Calculated properties

DFT-r2SCAN run on hydrogen interstitial defect in amorphous In-Sn-Zn oxide of metal composition In:Sn:Zn = 4:1:1, q = -1, hydroxyl site: O coordinated by In (2.23 Å), In (2.34 Å), In (2.40 Å), next O 2.19 Å away from H (remark: a learned potential made the glass; this method's wavenumbers just missed their lab check) finished: harmonic vibrational frequency of the O-H stretch = 3650 cm⁻¹, length of the O–H bond = 0.970 Å, Bader net charge on hydrogen = 0.57 e
DFT-r2SCAN run on indium zinc oxide (amorphous, 1 In per 1 Zn), O atom (bonded to 2 In and 2 Zn; 3.09 Å from the defect) at an O vacancy (charge +2; the missing O was bonded to 2 In and 2 Zn; nearest metals Zn at 2.4 Å, In at 2.5 Å, Zn at 2.7 Å, In at 2.8 Å and Zn at 2.9 Å) (remark: such values missed their lab check; a learned potential made the glass) finished: C_Q(¹⁷O) = 5.18 MHz, η (EFG) = 0.31
DFT-r2SCAN run on B substituting for Si at the metastable form of the coincidence interface of Si-terminated NiSi2(111) with N-terminated TiN(111), solute substitution for Si at a distance of 0.2 Å from the interface plane, one solute per 0.88 nm², 7:12 surface-cell coincidence, 10.9° rotation, strain on TiN -2.8% and -2.8% (remark: not checked against measurements; an idealized interface, with no sites tried inside the TiN; the clean interface may be only metastable) finished: ΔE_seg from a substitutional site in bulk NiSi2 (negative = attractive) = -0.45 eV
DFT-HSE06 run on zinc-blende GaAs (space group F-43m), Zn at the Ga position paired with the Ga vacancy, total magnetic moment 2 μB for q = 0 and 1 μB for q = -1 (remark: the same atoms are lower as another defect; it has rearranged away from the named sites; such values missed their lab check) finished: relaxation energy in charge state 0, from the equilibrium geometry of charge state -1 = 0.47 eV, relaxation energy in charge state -1, from the equilibrium geometry of charge state 0 = 0.59 eV